- Ga2AlBAs4 [P3m1]: GFN1-xTB (tight binding) lowest zone-center optical phonon frequency (negative if imaginary) 33.13 cm⁻¹
- antiperovskite Ca3SnO [Pm-3m], +2.25% biaxial strain parallel to (110), zero out-of-plane strain: LDA elastic strain energy 9.958 meV/atom, average of the two in-plane principal stresses (tension taken as positive) 3.229 GPa